## Sc2RuCuGa4 (Amm2)
r2SCAN results
plasma frequency: 3.73 eV
rms Fermi velocity: 4.08 ×10⁵ m/s
resistivity times mean free path: 15.4 ×10⁻¹⁶ Ω m²
lowest plasma frequency: 2.79 eV
highest plasma frequency: 4.79 eV
resistivity times mean free path along best axis: 9.78 ×10⁻¹⁶ Ω m²

## C2 N1 O3 Y6 (C2/m, monoclinic)
r2SCAN results
plasma frequency: 3.68 eV
rms Fermi velocity: 7.36 ×10⁵ m/s
resistivity times mean free path: 27.1 ×10⁻¹⁶ Ω m²
lowest plasma frequency: 3.56 eV
highest plasma frequency: 3.86 eV
resistivity times mean free path along best axis: 24.4 ×10⁻¹⁶ Ω m²

## CrRh2Zn (P4/mmm)
r2SCAN results
plasma frequency: 3.14 eV
rms Fermi velocity: 3.02 ×10⁵ m/s
resistivity times mean free path: 17.7 ×10⁻¹⁶ Ω m²
lowest plasma frequency: 1.96 eV
highest plasma frequency: 3.59 eV
resistivity times mean free path along best axis: 13.6 ×10⁻¹⁶ Ω m²

## Co2Ni3Pt2 (C2/m)
r2SCAN results
plasma frequency: 5.19 eV
rms Fermi velocity: 4.19 ×10⁵ m/s
resistivity times mean free path: 10.0 ×10⁻¹⁶ Ω m²
lowest plasma frequency: 4.93 eV
highest plasma frequency: 5.53 eV
resistivity times mean free path along best axis: 8.82 ×10⁻¹⁶ Ω m²